First-principles data

## ordered CdTe0.5Se0.5 in Cm
HSE06@PBE results
calculated bandgap energy: 1.2 eV

## Ge6Si5C in P3m1, neutral Ge vacancy (site 2 of 6), 36-atom cell, from the pure elements
DFT (PBE) results
remark: doubtful: it includes the strain energy of another functional's geometry
formation enthalpy: 1.4 eV